Calculated properties

* zirconium disulphide (P21/c, monoclinic): r²SCAN shortest distance between zirconium and a neighbouring atom 2.501 Å
* monoclinic zirconium(IV) oxide: GGA-PBEsol shortest distance between zirconium and a neighbouring atom 2.050 Å